Cs2RbMn2Cl7 [I4/mmm, #139] by r2SCAN+U+rVV10 → Cs-site Vzz -0.52 ×10²¹ V/m², EFG asymmetry parameter η at the Cs site 0.00, magnitude of e²qQ/h at the Cs site 0.043 MHz, highest Cs NQR frequency 0.009 MHz, Rb-site Vzz 0.34 ×10²¹ V/m², EFG asymmetry parameter η at the Rb site 0.00
BaPbSn [P3m1, #156] by r2SCAN meta-GGA → Ba-site Vzz 2.91 ×10²¹ V/m², EFG asymmetry parameter η at the Ba site 0.00, magnitude of e²qQ/h at the Ba site 16.6 MHz, highest Ba NQR frequency 8.30 MHz, Pb-site Vzz -12.3 ×10²¹ V/m², EFG asymmetry parameter η at the Pb site 0.00
sodium hydrazinidoborane (NaBN2H6) [P21/c, #14] by r2SCAN meta-GGA → Na-site Vzz -2.36 ×10²¹ V/m², EFG asymmetry parameter η at the Na site 0.45, magnitude of e²qQ/h at the Na site 5.93 MHz, highest Na NQR frequency 3.06 MHz, B-site Vzz 0.31 ×10²¹ V/m², EFG asymmetry parameter η at the B site 0.33
CoIr2Ga4 [R-3m, #166] by r2SCAN meta-GGA → Co-site Vzz 0.26 ×10²¹ V/m², EFG asymmetry parameter η at the Co site 0.00, magnitude of e²qQ/h at the Co site 2.59 MHz, highest Co NQR frequency 0.555 MHz